DFT results

crystal  space group  theory  remark  highest-frequency Γ mode without LO–TO splitting [cm-1]
cubic LuPo (lutetium polonide)  Fm-3m  r2SCAN meta-GGA  without LO-TO splitting  122